[DFT-r2SCAN] cubic GdRhTe (space group #216): on-site magnetic moment m_Gd = 7.05 Bohr magnetons, on-site magnetic moment m_Rh = -0.15 Bohr magnetons, on-site magnetic moment m_Te = -0.06 Bohr magnetons
[r2SCAN+U] Cu3CoO6 (space group Cmmm): on-site magnetic moment m_Co = -2.12 Bohr magnetons
[DFT-r2SCAN] rhombohedral UPuN2 (space group #166): on-site magnetic moment m_U = -1.18 Bohr magnetons, on-site magnetic moment m_Pu = 4.40 Bohr magnetons, on-site magnetic moment m_N = -0.03 Bohr magnetons
[DFT-r2SCAN] tetragonal ordered Cr2Ga0.5Al0.5 (space group #123): on-site magnetic moment m_Ga = -0.10 Bohr magnetons, on-site magnetic moment m_Al = 0.07 Bohr magnetons
[DFT-r2SCAN] Ta2Ni3Si Laves phase: on-site magnetic moment m_Ta = 0.45 Bohr magnetons, on-site magnetic moment m_Ni = 0.57 Bohr magnetons
[DFT-r2SCAN] Sc4Co3Zn (space group P4/mmm): on-site magnetic moment m_Sc = -0.28 Bohr magnetons, on-site magnetic moment m_Zn = -0.07 Bohr magnetons
[r2SCAN+U] EuCr2(P2O7)2 (space group P-1): on-site magnetic moment m_Eu = 6.72 Bohr magnetons
[r2SCAN+rVV10] monoclinic GdScCl6 (space group #5): on-site magnetic moment m_Gd = 6.94 Bohr magnetons
[DFT-r2SCAN] hexagonal V4NiGaC2 (space group #187): on-site magnetic moment m_Ni = 0.19 Bohr magnetons
[DFT-r2SCAN] monoclinic Co3Ni2Rh2 (space group #12): on-site magnetic moment m_Ni = 0.89 Bohr magnetons, on-site magnetic moment m_Rh = 0.78 Bohr magnetons
[r2SCAN+U] Ba2FeSnO6 (space group P4/mmm): on-site magnetic moment m_Fe = 3.56 Bohr magnetons
[r2SCAN+U] cubic NpVF6 (space group #225): on-site magnetic moment m_Np = 2.70 Bohr magnetons, on-site magnetic moment m_V = 2.19 Bohr magnetons
[DFT-r2SCAN] trigonal GdY2As3 (space group #164): on-site magnetic moment m_Gd = 7.02 Bohr magnetons
[DFT-r2SCAN] CsPa2O6 (space group Fd-3m): on-site magnetic moment m_Pa = 0.04 Bohr magnetons, on-site magnetic moment m_O = 0.15 Bohr magnetons
[r2SCAN+rVV10] tetragonal LaRhBi2 (space group #139): on-site magnetic moment m_Rh = 0.47 Bohr magnetons
[DFT-r2SCAN] orthorhombic Ni2Pt (space group #71): on-site magnetic moment m_Ni = 0.90 Bohr magnetons, on-site magnetic moment m_Pt = 0.38 Bohr magnetons